DFT results

## amorphous phase of In-Ga-Zn-O with 4:2:3 cation stoichiometry, In atom (bonded to 5 O; 3.07 Å from the defect) at an O vacancy with one H 2.8 Å away (charge -1; as H on metal; the missing O was bonded to 3 In; the metals nearest to the vacant site are In at 1.9 Å, In at 2.0 Å, In at 2.5 Å, In at 3.1 Å and In at 3.2 Å)
DFT (r2SCAN) results
remark: not checked against measurements; a learned potential made the glass; metals trap two of the electrons, and in HSE06 such forms are almost never as stable as charge +1; without the cell's charged background, about 0.2 eV higher per unit of positive charge; with the core hole its sign may differ
initial-state In 1s core-level binding energy shift relative to the In average in the defect-free film: -0.26 eV
ΔEB(In 1s, initial state) with respect to the same site in the defect-free cell: 0.07 eV